Computed values

Compound  Symmetry  System  Theory  Calculated bandgap energy [eV]
GaGe₂Sb  I-42d  start: HSE06  GW (G₀W₀@HSE06)  0.43
BeSiSbP  Cc  -  DFT-HSE06  1.32
Zn₃Sr₂Ge  Pmm2  -  DFT-r2SCAN  0.00
GaZnAgTe₃  Cm  -  G0W0 with spin-orbit coupling  1.00
RaCa2Y6O12  P-6  -  DFT-HSE06  4.67
Au₃Nb  I4/mmm  -  r²SCAN+rVV10  0.00
SnAl₂Ti₅  Fmmm  -  DFT-r2SCAN  0.00
Ni4CoO8  C2/m  -  r²SCAN+U  0.00
CuAl2S4  Fd-3m  -  DFT-r2SCAN  0.00
Mg₂TeO₅  Cmcm  -  DFT-HSE06  4.31
InCdSbTe  R3m  -  DFT-HSE06  0.73
Cu₃La₃Sb₄  I-43d  -  DFT-HSE06  0.54